1. Tl4SnSe2S2 (P-1): r²SCAN+rVV10 density 7.16 g/cc, decomposition energy ΔE_d (compound minus competing phases) 9 meV per atom, cohesive energy (E_coh) 3.20 eV/atom
2. UTa4C5 (R-3m): the Hubbard-I limit (on PBEsol, with multiplets scaled as the lanthanides' are) valence state of the f-block ion (Hubbard-I limit) 4, valence-band-to-f charge-transfer energy in the Hubbard-I approximation 0.5 eV
3. NaLiAg2S2 (P-4m2): hybrid DFT (HSE06) atomic volume 19.4 Å3/atom
4. CrVO4 (Cmmm): r²SCAN+U energy by which FM order is favored over the best competing order 17.1 meV per magnetic atom
5. ZnCo2InSe4 (P-42m): DFT (r2SCAN) density 5.46 g/cc, decomposition energy ΔE_d (compound minus competing phases) 53 meV per atom, cohesive energy (E_coh) 3.43 eV/atom, total DOS at the Fermi energy 0.17 per eV per atom
6. Cs7Co2O6(O2)2 (Cm): r²SCAN+U maximum on-site magnetic moment 2.90 μB, net magnetization 0.00 T, energy by which FM order is favored over the best competing order -21 meV per magnetic atom
7. K2PdBr6 (Fm-3m): r²SCAN+rVV10 density 4.18 g/cc, cohesive energy (E_coh) 2.79 eV/atom
8. K2TlBiCl6 (Fm-3m): r²SCAN+rVV10, harmonic min ω_opt(Γ) (r2SCAN, < 0 if imaginary) -68 cm-1, r2SCAN maximum zone-center phonon frequency without the nonanalytic correction 280 cm-1, lowest wavenumber of the cell-doubling phonons calculated with r2SCAN (negative if imaginary) -67 cm-1, largest imaginary phonon frequency (r2SCAN, given as negative, 0 if none) -68 cm-1, maximum phonon frequency (r2SCAN) 280 cm-1
9. matlockite-type CaBrF: DFT (r2SCAN) net magnetic moment μ 0.00 μB per atom
10. CaMn2SnS6 (C2/m): DFT (r2SCAN) density 3.40 g/cc, decomposition energy ΔE_d (compound minus competing phases) 55 meV per atom, cohesive energy (E_coh) 4.00 eV/atom
11. Zr2VH6 (I4/mmm): DFT (r2SCAN) atomic volume 8.3 Å3/atom
12. GdTaN2 (P6_3/mmc): DFT (PBE) net magnetic moment μ 0.00 μB per atom
13. Bi2O2S (Pnma): DD-r²SCANH with spin-orbit coupling difference between the lowest direct and fundamental band gaps (E_dir − E_g) in DD-r2SCANH 0.43 eV
14. Lu4FeI4 (Ibam): r²SCAN+rVV10 atomic volume 33.8 Å3/atom
15. K2CoMnS4 (C2): DFT (r2SCAN) heat of formation -1.01 eV/atom
16. K2Pb2S3 (R32): hybrid DFT (HSE06) calculated electronic band gap 2.08 eV